First-principles data

DFT-HSE06 run on Se_N at an interfacial N dangling bond with Al2Ga back-bonds in SiO2 on the polar faces of Al0.25Ga0.75N, 1.0 Å inside Al0.25Ga0.75N from interface 2, SiO2/Al0.25Ga0.75N on the (000-1) N face (remark: one site in one model; not checked against measurements) finished: passivation reaction energy (negative if exothermic) exchanging atoms with trigonal Se and N2 molecules (Fermi level at mid-gap of Al0.25Ga0.75N) = -0.25 eV
DFT-HSE06 run on an N dangling bond (backed by three Ga) with Se in place of the N near the interface of Si3N4 on the polar faces of GaN, 1.1 Å into the GaN from interface 2, the N face, (000-1), of GaN against Si3N4 (remark: one site in one model; not checked against measurements) finished: passivation reaction energy (negative if exothermic) exchanging atoms with trigonal Se and N2 molecules (Fermi level at mid-gap of GaN) = -1.29 eV